DFT results

Crystal	Symmetry	System	Method	Calculated band-gap energy [eV]
FeRuBi$_{2}$O$_{6}$	R3	-2% biaxial strain in the (0001) plane	PBE	0.0
Al$_{3}$Sc$_{5}$N$_{8}$	P$\bar{6}$m2	P-6m2 order with 75% unlike pairs	PBE0	3.2
Al$_{5}$P$_{4}$As	I$\bar{4}$	on the lattice of Al5P4Sb	PBEsol	1.5
Sn$_{2}$In$_{2}$Au	Aea2	+3% biaxial strain in the (001) plane	PBE	0.0